DFT results

crystal & space group & system & method & DOS near E$_F$ (about ±0.2 eV) [states/eV per atom] & E(ε) − E(0) [meV per atom] & average in-plane normal stress (+ tensile, − compressive) [GPa] \\
\hline
cubic Y$_2$Ir$_6$B & Fm$\bar{3}$m & under biaxial strain of -1% in the (001) plane & DFT (PBEsol) & 0.447 & 4.055 & -4.425 \\